C8H5NiS5 (P21) | r²SCAN+D3(BJ) | computed electronic band gap 0.3 eV
potassium hexafluororuthenate(V) (R3̄, no. 148) | DFT (LDA) | computed electronic band gap 0.8 eV
Ta₃PdAu₂ (P4/mmm, no. 123), fixed Ta₃PdPt₂ cell | rVV10 | computed electronic band gap 0.0 eV
Hf₂MnCo₃ (R3̄m, no. 166), -1% equibiaxial strain in (0001) | hybrid DFT (HSE06) | computed electronic band gap 0.0 eV
CuAsS₄ (C2/m, no. 12) | rev-vdW-DF2 | computed electronic band gap 0.0 eV
La₅ScSb₆ (C2/m, no. 12) | OFR2 | computed electronic band gap 0.0 eV
Sr₉Te₂SeC₉ (P6̄2m, no. 189) | DFT (PBEsol) | computed electronic band gap 1.0 eV
BaCa₂NP (P4/mmm, no. 123) | TASK | computed electronic band gap 0.8 eV
gadolinium oxytelluride (I4/mmm, no. 139) | PBEsol+SOC | computed electronic band gap 1.1 eV
Mo7Co6 (R-3m), +1.5% uniaxial strain along [1-100] | hybrid DFT (HSE06) | computed electronic band gap 0.0 eV
Zr₅Tl (Amm2, no. 38) | AM05 | computed electronic band gap 0.0 eV
HfZr₂S₆ (P3̄1m, no. 162), fixed HfTi₂S₆ cell | rev-vdW-DF2 | computed electronic band gap 0.2 eV
KLaTi₂O₆ (P4/mmm, no. 123) | hybrid DFT (HSE06) | computed electronic band gap 3.3 eV
C₈H₄Cr₂Te₈P₂ (Cmce, no. 64) | r²SCAN0 | computed electronic band gap 1.9 eV
TaAs (I41md), +5.4% shear strain between [110] and [001] | r²SCAN+D3(BJ)+SOC | computed electronic band gap 0.0 eV
In₂CoNiSn₂ (R3m, no. 160), +1.6% equibiaxial strain in (112̄0) | DFT (PBEsol) | computed electronic band gap 0.0 eV
ordered Si₀.₅Ge₀.₄Sn₀.₁ (Imm2, no. 44), at p = 4 GPa | hybrid DFT (HSE06) | computed electronic band gap 0.6 eV
B2 IrAl (Pm3̄m, no. 221), +1.5% equibiaxial strain in (111) | DFT (LDA) | computed electronic band gap 0.0 eV
Co₂Ni₂Cu₃ (Imm2, no. 44) | DFT (PBEsol) | computed electronic band gap 0.0 eV
C₈H₆F₄ (P1̄, no. 2) | PBE0 | computed electronic band gap 5.4 eV
C₁₈H₄Cl₄N₄S₄ (P1̄, no. 2), at p = 2 GPa | HSE06+D3 | computed electronic band gap 1.8 eV
Sr2ZnPBi (Cmc21), at 2 GPa | DFT (PBEsol) | computed electronic band gap 0.0 eV
TiZrTaSe₆ (P3m1, no. 156) | DFT (LDA) | computed electronic band gap 0.0 eV
rutile VO2 (P42/mnm), +4.5% shear strain between [001] and [100] | BEEF-vdW | computed electronic band gap 0.0 eV; vs experiment: unstrained VO2 (monoclinic M): band gap = 0.7 eV (approximate, insulating low-temperature phase)
scandium oxyiodide (P2/c, no. 13), fixed FeOI cell | vdW-DF-C09 | computed electronic band gap 1.8 eV
Cd₇Cu (Fmmm, no. 69) | HSE12s (remark: doubtful: it relaxed to a cell whose proportions differ from the given one's by over 8%) | computed electronic band gap 0.0 eV
Co₅Al₆ (Immm, no. 71), uniaxial strain ∥ [100]: +0.8% | hybrid DFT (HSE06) | computed electronic band gap 0.0 eV
B₂SbAs (Cm, no. 8) | GW (G0W0 from r²SCAN) | computed electronic band gap 1.3 eV
Li2ZnTi3O8 (P213), +1.6% biaxial strain in the (001) plane, other dimensions held | r²SCAN50 | computed electronic band gap 8.4 eV
TaNb₂Ni₂Al₇ (Cm, no. 8), uniaxial strain ∥ [010]: +3% | HSEsol | computed electronic band gap 0.0 eV
Hf3IrPdIn3 (P-6) | r²SCAN+rVV10 | computed electronic band gap 0.0 eV
NiPt (Amm2, no. 38), uniaxial strain ∥ [001]: +1% | MS2 | computed electronic band gap 0.0 eV; vs experiment: unstrained Pt0.5Ni0.5 (alloy, disordered fcc, Fm-3m): band gap = 0 eV (a metal, no gap)